Simulation summary

We ran r2SCAN+rVV10 on Pb₄At₅I₃ [Cm, No. 8] and found that its hole mass (harmonic mean over directions) is 0.657 m_e, its highest zone-centre vibration of the computed cell is 118.0 cm⁻¹ and its energy of mixing from PbAt2 and PbI2 in the P63mc structure is 0.440 meV/atom.

We ran r2SCAN+rVV10 on CaTlSeBr [R3m] and found that its hole mass (harmonic mean over directions) is 0.544 m_e.

We ran DFT (r2SCAN) on Zn₂CdSeTe₂ [P3m1, No. 156] and found that its hole mass (harmonic mean over directions) is 0.247 m_e.

We ran DFT (r2SCAN) on MgCdI2 [P63/mmc] and found that its hole mass (harmonic mean over directions) is 0.710 m_e.

We ran TASK on WSrRa₂O₆ [C2/m, No. 12] (remark: doubtful) and found that its hole mass (harmonic mean over directions) is 7.362 m_e.

When InBiTe2 [R3m] is calculated with mTASK, the hole mass (harmonic mean over directions) is 0.145 m_e.

When Zn₃Mg₃S₄Se₂ [P3m1, No. 156] is calculated with DFT (r2SCAN), the hole mass (harmonic mean over directions) is 0.467 m_e.

We ran MS2 on Ba2YAsO6 [Fm-3m] (remark: doubtful) and found that its hole mass (harmonic mean over directions) is 1.437 m_e.